Simulation summary

## HfO2 (orthorhombic, Pca21, polar) with 3.12% of the anions replaced by Se, Hf32O62Se2 cell at its equilibrium lattice parameters
r2SCAN+rVV10 results
volumetric mass density: 10.528 g/cm3
effective phonon frequency of the polar modes: 289 cm-1